Simulation summary

When intermetallic V₂Ni₃Pd₂ [#12] is calculated with DFT-r2SCAN, the second-order elastic constant C11 is 318 GPa, the second-order elastic constant C12 is 178 GPa, the second-order elastic constant C13 is 138 GPa, the second-order elastic constant C22 is 277 GPa, the second-order elastic constant C23 is 190 GPa and the second-order elastic constant C33 is 295 GPa.
We ran r2SCAN+rVV10 on BaTe6 [P21/m] and found that its barium 5d density of states at the Fermi energy per eV per barium atom is 0.045, its tellurium 5s density of states at the Fermi energy per eV per tellurium atom is 0.012 and its tellurium 5p density of states at the Fermi energy per eV per tellurium atom is 0.28.